Calculations on Ag₈Ta (I4/mmm, #139) with LDA yield an E_f of 0.22 eV/atom.
With HSE06, we obtain for HgCd₂Mg₃Te₆ (Cm, #8) an E_f of -0.75 eV/atom.
With MACE-MPA-0 (machine-learned potential), we obtain for Sr3ZrTiRuO9 (Amm2) an E_f of -2.85 eV/atom.
With rev-vdW-DF2, we obtain for As₂SbTe₃ (P3̄m1, #164) an E_f of -0.01 eV/atom.